Simulation summary

crystal, case, theory, remark, electric quadrupole coupling constant C_Q of the O-17 nucleus [MHz]
InGaZnO₄ in the amorphous phase, "O atom (bonded to 3 In and 1 Ga; 3.70 Å from the defect) at interstitial H (charge -1; as a hydroxyl; nearest metals Ga at 2.5 Å, Ga at 2.7 Å, In at 2.7 Å, Zn at 2.7 Å and Ga at 2.8 Å)", HSE06 on r2SCAN geometries, "such values missed their lab check; a learned potential made the glass; it may ionize in a larger cell; metals trap two of the electrons, and in HSE06 such forms are almost never as stable as charge +1; includes a lasting rearrangement of the glass", 2.78